Computed values

DFT-PBEsol gives MnAu2(001) surface (I4/mmm, tetragonal) (4.3 Å thin film) an electron work function of 4.89 eV. PET-MAD-S 1.6 (machine-learned potential) gives a neutral arsenic-on-phosphorus antisite in SrPd2AsP (I4mm, tetragonal) (25-atom cell, μ_i = μ_i(pure element)) an E_f of 0.13 eV. DFT-PBEsol gives Cu3Au-type Pt3Zn an average DOS within approximately ±0.2 eV of the Fermi level of 0.889 states/eV per atom. PW91 gives a thin film exposing the (001) face of Ru2Al3 (with a thickness of about 7 Å) (remark: doubtful) an average DOS within approximately ±0.2 eV of the Fermi level of 0.212 states/eV per atom. optB86b-vdW predicts that a freestanding sheet of TiSnS4 (C2/m, monoclinic) (2-layer-thick film) has an electron work function of 6.47 eV. DFT (LDA) predicts that α-cobalt metal(0001) surface (P63/mmc, hexagonal) (11.9 Å thin film) has a net magnetization of 1.58 μB per atom. DFT-PBEsol predicts that YSc2InN4 (I4/mmm, tetragonal) (remark: doubtful) has a ⟨ε_∞⟩ of 10.41. PET-OMat-S (machine-learned potential) gives TiTaC(11-20) surface (R3m, rhombohedral) (4.6 Å thin film) an E_surf of 2.98 J m-2.